First-principles data

r²SCAN run on wurtzite Al0.75Sc0.25N with Ga on 16.7% of the cation sites, (0001) film at -1% biaxial strain, one quasi-random Al28Sc12Ga8N48 cell (remark: the same calculation in r2SCAN+rVV10 missed its lab check) finished: optical permittivity perpendicular to c = 4.94, optical permittivity along c = 5.14
LDA run on Zn and Zr co-doped wurtzite GaN (16.7% and 16.7% of cation sites, respectively), (0001) film, in-plane biaxial strain 0%, a single quasi-random Ga32Zn8Zr8N48 configuration (remark: the same calculation in r2SCAN+rVV10 missed its lab check) finished: optical permittivity perpendicular to c = 6.58, optical permittivity along c = 6.76